Simulation summary

TaNb₈ (100) surface [I4/mmm], 14.7-Å-thick slab by r2SCAN+SOC -> electron work function 3.56 eV